Calculated properties

Q: What does HISS give for ordered MgSe0.4Te0.6 [No. 160]?
A: The mean atomic volume is 30.5 Å³ per atom.

Q: What does r²SCAN give for BiBaSbO6 [No. 149]?
A: The enthalpy of formation is -1.78 eV atom⁻¹.

Task: estimate the r²SCAN result for ScMgNO [No. 123] (at p = 10 GPa).
Answer: theoretical band gap Eg 1.20 eV

Task: estimate the r²SCAN result for ZnHfN2 [R-3m].
Answer: theoretical band gap Eg 1.58 eV

Q: What does DFT-LDA give for Al3CuAs2Te2 [No. 115]?
A: The enthalpy of formation is -0.38 eV atom⁻¹.

Task: estimate the r²SCAN result for ordered W3Ge0.5Si0.5 [No. 200].
Answer: mean atomic volume 15.1 Å³ per atom

Q: What does BEEF-vdW give for Ir7V [No. 225]?
A: The enthalpy of formation is -0.22 eV atom⁻¹.

Q: What does HSE give for Na2KP [No. 225] (remark: without LO-TO splitting)?
A: The ω_max(Γ) is 170 1/cm.

Task: estimate the DFT-LDA result for TiS2 [R3m] (remark: without LO-TO splitting).
Answer: ω_max(Γ) 387 1/cm

Q: What does r2SCAN+rVV10 give for In2SnTe4 [No. 166]?
A: The ρ is 6.452 g/cm³, the ⟨dNN⟩ is 2.970 angstrom, the lattice parameter a is 4.299 angstrom, the length of lattice vector c is 41.42 angstrom and the average distance from the In site to its 6 nearest neighbors is 3.030 angstrom.

Task: estimate the DFT-LDA result for GaSb4P2As3 [No. 44].
Answer: DOS within ~0.2 eV of EF 0.329 states/eV per atom

Task: estimate the r²SCAN result for ordered Zn0.5Cd0.5CN2 [No. 166] (periodic 2/2 multilayer).
Answer: mean atomic volume 11.9 Å³ per atom